Computed values

Within r2SCAN, face-centered cubic Cu(110) coated with a thin melt-quenched Al₂O₃ film (layer loading 51 atoms per square nanometre, mean of 2 model structures, 108 Å² cell in plane) (remark: a learned potential made the layer) is found to have a mean Cu-Al nearest-neighbour distance for bonds between added atoms and the substrate of 2.73 angstrom and a mean Cu-O nearest-neighbour distance for bonds between added atoms and the substrate of 2.08 angstrom.